Calculated properties

[r2SCAN meta-GGA] vacancy-ordered double perovskite Cs₂TeI₆: volume per atom = 46.9 Å³ per atom
[r2SCAN+rVV10] In₅Mg₄ in Cmmm, (010) surface: work function = 4.39 eV
[r2SCAN meta-GGA] Bi2(SO4)2(S2O3) in Cc: self-trapping energy of the hole polaron = 1.22 eV, ε_STH − ε_VBM = 2.57 eV
[r2SCAN meta-GGA] Ba8HfIr4Ta3O24 in Pm-3m: bulk elastic modulus = 187 GPa
[HSE06 hybrid DFT] ZnSn(BO3)2 in R-3: volume per atom = 9.7 Å³ per atom
[r2SCAN meta-GGA] cubic inverse perovskite Ca₃SiO, (110) surface: ionization energy = 1.80 eV
[r2SCAN meta-GGA] Lu2HfN3 in P-3m1: surface energy of the most stable facet and termination = 1.47 J/m^2, work function of the most stable termination of the lowest-energy surface = 1.77 eV
[r2SCAN meta-GGA] ZnAl2P2S in Pmn21: shear modulus = 46 GPa, elastic modulus (E) = 116 GPa
[HSE06 hybrid DFT] Ce3Y5O13 in R-3: computed VBM–CBM gap = 0.40 eV
[r2SCAN meta-GGA] HfSnO4 in Pmmm: volume per atom = 12.3 Å³ per atom
[r2SCAN+U] MnAs₂O₄ in P2₁/c: volume per atom = 15.6 Å³ per atom
[r2SCAN meta-GGA] YZrGe2 in P21/m: average energy of a set of vacancies = 1.94 eV